{"compound": "triclinic Bi3SbS4Br4", "space_group": "P1, No. 1", "method": "DFT-LDA", "remark": "doubtful: it includes the strain energy of another functional's geometry", "ΔE_mix vs. C2/m SbSBr and C2/m BiSBr [meV atom⁻¹]": -2.077}
{"compound": "NbCo4Al5", "space_group": "P4/mmm", "method": "DFT (PBEsol)", "average volume per atom [A^3/atom]": 12.2}
{"compound": "NaInZrF6", "space_group": "P312", "method": "r2SCAN meta-GGA", "static εr": 13.4}
{"compound": "monoclinic MgThBr6", "space_group": "C2/m, No. 12", "method": "DD-RSH-CAM", "calculated smallest valence-to-conduction band gap at the same k-point [eV]": 5.892}